First-principles data

Ru(0001)-p(2×2)-O (θ = 1/4, hcp sites), surface Ru atom (bonded to 9 Ru, and to Cl of the adsorbate; 1.2 Å below the adsorbate-free surface's top heavy atom) beside intact adsorbed WOCl4, coverage 0.99 × 10¹⁴ cm⁻²; r2SCAN+rVV10 (remark: at best metastable, as a reacted form is lower); shortest Ru-Ru bond distance 2.59 Å; longest Ru–Ru bond 2.74 Å; substrate–adsorbate bond distance d(Ru–Cl) 2.48 Å